Computed values

* Co2AlSi2 (space group P-3m1, #164): HSE06 mean density of states in a window of roughly ±0.4 eV centred on E_F 0.238 states/eV per atom
* HfCuGa (space group P-62m, #189): r²SCAN enthalpy of formation -0.4 eV per atom